unsupported 6-cation-layer (001) slab cleaved from ferroelectric o-Hf0.5Zr0.5O2 (Pca21), polar axis c, Hf and Zr in alternate planes, at +1.5% biaxial strain, bare, faces named by its polarization as cut / r²SCAN on r²SCAN+rVV10 geometries (remark: not checked against measurements) / total energy of the uncleaved crystal at matching strain relative to that of undeformed monoclinic bulk (space group P21/c) 70.0 meV per cation
free-standing ZrO2(111) (cubic P-43m parent phase, thickness of 5 cation layers), at -3% biaxial strain, bare, held to its symmetry / r²SCAN+rVV10 (remark: not checked against measurements) / total energy of the uncleaved crystal at matching strain relative to that of undeformed monoclinic bulk (space group P21/c) 138.9 meV per cation